DFT (PBEsol) gives Ca2Cu3Zn in P63/mmc a C33 of 122.6 GPa, a C44 of 28.75 GPa, a Hill-averaged Poisson ratio of 0.294, a polycrystalline longitudinal elastic wave velocity vl of 4.540 km/s, a polycrystalline shear wave velocity of 2.454 km/s and an elastic Debye temperature θD of 315.9 K.
r2SCAN+SOC gives ScZn2Ga in P4/mmm a heat of formation of -0.41 eV atom⁻¹.
PET-OMAD-S (machine-learned potential) predicts that Hf2Nb2Zn in I4/mmm has a bulk modulus of 115 GPa.
HSE06 hybrid DFT gives Si substituting for Ga (5-fold site) in La2ZnGa3Al4 in P-4m2 (1 in 12) a substitution energy E_sub of 0.49 eV.